Calculated properties

DD-PBE0 predicts that a peroxide defect formed by hole self-trapping (charge state +2) in amorphous In-Ga-Zn-O (In:Ga:Zn = 4:2:3) (on atoms within a few Å of an O site at the VBM, initially bonded to Zn (1.91 Å), In (2.11 Å) and In (2.12 Å)) (remark: a learned potential made the glass; not checked against measurements, and a related check on crystals missed; a single hole may be bound too weakly; one site in one model) has a correlation energy U of -0.12 eV.

transition-state theory on HSE06-D3(BJ)//r2SCAN+rVV10 predicts that the reaction O-H* + HfCpCl3 → O-HfCl3* + CpH (HfCpCl3 = trichloro(cyclopentadienyl)hafnium) on methylated amorphous SiO2 (a model of SiOCH), with 2.8 Si-CH3 and 1.4 OH per nm² (1.45 nm² cell, gas at 10 Pa) (remark: r2SCAN+rVV10 missed its lab check on sticking probabilities; one patch of a glass that a learned potential made; the slab may have a lower form; with estimated vibrations) has a lg(k/s⁻¹) for the reaction starting from the adsorbed state, 250 °C of 1.7.

scalar-relativistic MP2 predicts that an isolated pair of neutral Al and Tc atoms (lowest electronic state found, head-on collision, by centre-of-mass energy) (remark: not checked against measurements) has a turning-point distance for a collision energy of 1 eV of 1.783 angstrom, a turning-point distance for a collision energy of 3 eV of 1.675 angstrom, a turning-point distance for a collision energy of 30 eV of 1.262 angstrom, a turning-point distance for a collision energy of 100 eV of 0.995 angstrom, a turning-point distance for a collision energy of 300 eV of 0.747 angstrom and a turning-point distance for a collision energy of 1000 eV of 0.512 angstrom.

DFT-r2SCAN gives a Si dangling bond (backed by two Ge and one Si) with added NH2 near the interface of HfO2/SiO2 on Si0.75Ge0.25(001) strained to Si (interface 4: lower (001) face of Si0.75Ge0.25 abutting SiO2, 0.6 Å into Si0.75Ge0.25) (remark: one site in one model; the passivant also bonds to other atoms; this method missed its lab check) a N-H bond length, charge state 0 of 1.016 angstrom, a nitrogen–hydrogen harmonic stretching wavenumber, charge state 0 of 3489 1/cm, an anharmonically corrected N-H stretching frequency, q = 0 of 3342 1/cm, a harmonic ω(N-D) at charge state 0 of 2549 1/cm and an anharmonic ν(N-D), q = 0 of 2471 1/cm.

a collision-limit estimate on ωB97M-V//PBE0-D3(BJ) predicts that the gas-phase reaction Fe(C6H6)(cod) → Fe(C6H6) + cod (cod: 1,5-cyclooctadiene) (remark: not checked against measurements; the functionals disagree widely; spin-contaminated) has a log10 of an upper bound on the high-pressure rate constant in s⁻¹ at 200 °C of -1.3, a log10 of an upper bound on the high-pressure rate constant in s⁻¹ at 300 °C of 2.6 and a log10 of an upper bound on the high-pressure rate constant in s⁻¹ at 400 °C of 5.3.

r2SCAN+rVV10 gives single Sn atom on free-standing monolayer 1H-MoS2 with one S of the top layer substituted by O (remark: not checked against measurements; assumes that the spin changes freely) an activation energy for passing through the sheet from above, starting from the landing site of 5.94 eV and an E_b(bottom→top) through the sheet, referenced to the landing site of 5.74 eV.

r2SCAN+rVV10 gives anatase TiO2 (100) (bulk I41/amd, free-standing slab, 8 cation layers) (2×1 cell, with 4 × (O replaced by 2 F) on each face per 72 Å² cell) (remark: not checked against measurements) an avg. bond length (cation layer no. 1 from the surface, top/bottom avg.) of 1.904 angstrom, an avg. bond length (cation layer no. 2 from the surface, top/bottom avg.) of 1.935 angstrom, an avg. bond length (cation layer no. 3 from the surface, top/bottom avg.) of 1.945 angstrom and an avg. bond length (cation layer no. 4 from the surface, top/bottom avg.) of 1.944 angstrom.

B2GP-PLYP-D3(BJ)//ωB97X-D3(BJ) gives gaseous RhH(PF3) (name: hydrido(trifluorophosphine)rhodium) (remark: not checked against measurements) a vertical ionization energy of 8.43 eV, a first adiabatic ionization energy of 8.13 eV, a vertical electron affinity of 0.65 eV, an EA (adiabatic) of 1.50 eV and a vertical detachment energy of the anion of 2.92 eV.

DFT-r2SCAN predicts that the Σ5 (001) twist grain boundary in bcc Mo has a largest interstitial void radius, measured to the nearest nucleus of 2.09 angstrom.

r2SCAN with half a core hole predicts that an O atom (neighbours Ga at 1.86 Å (which has 4 O), Ga at 1.86 Å (4 O), Zn at 2.03 Å (4 O)) in low-density amorphous structure of InGaZnO4 at 4.75 grams per cubic centimetre (defect-free, melt-quenched sample 3, broadened by 1 eV, energy scale aligned to the experimental peak of ZnO) (remark: such values missed their lab check; a learned potential made the glass) has an onset energy of the oxygen K-edge NEXAFS spectrum at the 0.25 Mb level of 532.70 eV, an O K-edge absorption centroid position in the 528–548 eV window of 538.90 eV and an O K-edge absorption peak energy (single peak) of 535.9 eV.

ωB97M-V/SMD//B3LYP-D4 with no outer waters gives aqueous [Ge(C6H6O7)(OH)2(H2O)] (trigonal bipyramidal, singlet, ligand bound by 1 alcohol O and 1 carboxyl O, protonated at carboxyl O ×2; ligand, in any protonation state: citrate) a Wiberg bond order from Ge to the ligand's alcohol O of 0.69, a Ge–O(carboxy) WBI of 0.51, a bond order between germanium and coordinated OH⁻ from Wiberg analysis of 0.78 and a Wiberg index of the germanium–water bond of 0.35.

transition-state theory on r2SCAN+rVV10 predicts that diethylzinc adsorbed on amorphous Al2O3 with 7.2 OH per nm² (1.11 nm² cell) (remark: not checked against measurements; one patch of a glass that a learned potential made; the slab has a lower form) has an Arrhenius E_a for molecular desorption at 250 °C of 1.03 eV, a log10 of the frequency factor for molecular desorption in s⁻¹ at 250 °C of 17.3, a log10 k_des (k_des in s⁻¹) for desorption of the intact molecule at 150 °C of 5.1, a log10 k_des (k_des in s⁻¹) for desorption of the intact molecule at 250 °C of 7.4, a log10 k_des (k_des in s⁻¹) for desorption of the intact molecule at 350 °C of 9.0 and a log10 k_des (k_des in s⁻¹) for desorption of the intact molecule at 450 °C of 10.1.

rev-vdW-DF2 predicts that solid Zn(bipy)(acac)2 (crystallizing as discrete molecules in P212121, with Z = 4 for the primitive cell) has a mass density of 1.467 g/cm3, a minimum cell length of 8.029 angstrom, a median of the three unit-cell edge lengths of 15.295 angstrom and a largest lattice constant of 15.474 angstrom.

r2SCAN+rVV10 predicts that a free-standing HfO2 slab (parent phase: polar orthorhombic Pca21, orientation: (001), cation layers: 8) (polar axis along c, uptake of 2 H2O per face per 26 Å² cell, face polarity as cut) (remark: not checked against measurements; the film left that phase as it relaxed, and what it became depends on the search) has a mean bond length of oxygen with 3 cation neighbours on the negatively polarised face of 2.07 angstrom, a Bader charge averaged over O atoms bound to 3 cations on the face with negative polarization charge of -1.29 e, a mean bond length ⟨d⟩ between OH and its 2 cation neighbours on the face with negative bound charge of 2.18 angstrom and a Bader charge averaged over OH species bonded to 2 cations at the surface with negative bound charge of -0.69 e.

ωB97M-V//ωB97X-D3(BJ) gives the gas-phase dissociative electron attachment e⁻ + HfCp2(OH) → HfCp2⁻ + OH (remark: not checked against measurements) a thermodynamic energy threshold E_thr at 0 K of 5.47 eV.

RPBE//rev-vdW-DF2 predicts that the surface reaction SiH3_ads → SiH2_ads + H_ads on tetragonal MoSi2(110) terminated by both Mo and Si atoms (remark: not checked against measurements) has a reaction energy with each species adsorbed separately of -0.18 eV.